Simulation summary

With HISS, we obtain for an atomically thin sheet of Hf3SnS8 (space group P2/m) (2 layers) an electron affinity χ of 5.53 eV.
Calculations on the CsCoF3 (11-20) surface (space group P6_3/mmc) (12.5 Å film) with r²SCAN (remark: doubtful: the cell isn't fully relaxed) yield an electron affinity χ of 3.30 eV.
Calculations on an atomically thin sheet of GaS2 (space group P-1) (2 layers) with MGGAC yield an electron affinity χ of 3.58 eV.
Calculations on the ordered In0.2Ga0.8As0.6Sb0.4 (11-20) surface (space group R3m) (4.2 Å film) with r²SCAN yield an electron affinity χ of 3.71 eV.
With r²SCAN+SOC, we obtain for the (100) surface of MgGa2GeN4 (space group I-42m) (9.2 Å film) an electron affinity χ of 5.76 eV.
Calculations on a sheet of Hf3S5Te (space group P31m) (1 layer) with HSE06+D3 yield an electron affinity χ of 4.77 eV.
Calculations on the LaZnPO (100) surface (space group P4/nmm) (12.0 Å film) with BEEF-vdW yield an electron affinity χ of 2.87 eV.
Calculations on the KCdAs (100) surface (space group P4/nmm) (4.5 Å film) with TASK yield an electron affinity χ of 0.37 eV.
With r²SCAN+D3(BJ), we obtain for a sheet of In2Ga4Te3Se3 (space group Cm) (2 layers) (remark: doubtful) an electron affinity χ of 4.05 eV.
With BEEF-vdW, we obtain for an atomically thin sheet of NbSe2Cl2 (space group P-1) (1 layer) an electron affinity χ of 4.30 eV.
With HISS, we obtain for an atomically thin sheet of Ga3SeS2 (space group Cm) (1 layer) (remark: doubtful) an electron affinity χ of 3.17 eV.
With PBEsol, we obtain for the LiSrAs (010) surface (space group Pnma) (11.2 Å film) an electron affinity χ of 2.03 eV.
With LDA, we obtain for the (010) surface of Ga2Ge2O7 (space group P21/c) (4.9 Å film) an electron affinity χ of 5.94 eV.
With N12, we obtain for the (110) surface of RbAlS2 (space group Ama2) (10.5 Å film) an electron affinity χ of 2.37 eV.
With mTASK, we obtain for a sheet of Mg2Al2Se5 (space group P-3m1) (1 layer) an electron affinity χ of 1.81 eV.
Calculations on an atomically thin sheet of MgMoF6 (space group C2/m) (2 layers) with HLE16 yield an electron affinity χ of 9.00 eV.